DFT results

| formula | symmetry | case | method | formation energy [eV atom⁻¹] |
|---|---|---|---|---|
| TiNiPt₂AlGa | Pmm2 | superlattice with 1/1 periodicity | PET-OMat-S (machine-learned potential) | -0.67 |